compound	symmetry	case	functional	result
BaNi4O8	R-3m	-	r²SCAN+U	ΔEf -1.25 eV per atom
MnCo3	P63/mmc	-	r2SCAN	ΔEf 0.08 eV per atom
Cs3CuO3	P-1	spin polarization neglected	r2SCAN	mean atomic volume 22.8 A^3/atom
AgBaNO5	Cmcm	-	a learned potential, harmonic, on a structure that the potential relaxed and DFT didn't	frequency of the softest zone-centre optic mode with a machine-learning interatomic potential (negative when imaginary) -75 1/cm; MLIP highest zone-center phonon frequency without the non-analytical correction 1445 1/cm; phonon ω_min over cell-doubling q (ML potential, < 0 if imaginary) -75 1/cm; wavenumber of the largest imaginary mode from a machine-learned force field (written as negative, 0 if absent) -75 1/cm; maximum phonon frequency (machine-learning potential) 1489 1/cm
Mn2OBr2	Fddd	-	r2SCAN	ΔEf -1.41 eV per atom
FeCrF6	R-3	-	r²SCAN+rVV10	CBM spin splitting 2.64 eV
K3SnSb3	Cm	-	r²SCAN+rVV10	ρ_calc 3.83 g cm⁻³; formation energy with respect to competing phases 14 meV atom⁻¹; E_coh 2.58 eV per atom
PaOF2	P6_3/mmc	ion: F, by: vacancy	the learned potential PET-OMat (on structures that it relaxed and DFT didn't)	F vacancy migration barrier from a machine-learned potential 0.08 eV